Computed values

1. Hf3S4 (Cmmm, orthorhombic): HSE calculated band-gap energy 0.00 eV
2. C11H19ClNNbOSi (P-1, triclinic): HSE calculated band-gap energy 4.14 eV
3. Zr2Co2Ir2ZnIn (P-4m2, tetragonal): r²SCAN calculated band-gap energy 0.00 eV
4. C15H13N3O2 (Pc, monoclinic): r²SCAN+rVV10 calculated band-gap energy 1.50 eV
5. BaCaTa2O7 (Immm): HSE calculated band-gap energy 3.86 eV
6. MgNi3Ge2 (P6_3/mmc, hexagonal): r²SCAN calculated band-gap energy 0.00 eV
7. Cs3Rb2CeF9 (P-3m1): HSE calculated band-gap energy 3.81 eV
8. KCoS2 (P-3m1, trigonal): r²SCAN calculated band-gap energy 1.32 eV
9. Li2CuP (P6_3/mmc, hexagonal): HSE calculated band-gap energy 0.00 eV
10. NaLi2CoH6 (P-3m1, trigonal): HSE calculated band-gap energy 4.17 eV
11. Sc2CrFeSi2C (Cm): r²SCAN calculated band-gap energy 0.00 eV
12. NaTlCaBr6 (P-31c): r²SCAN+rVV10 calculated band-gap energy 1.90 eV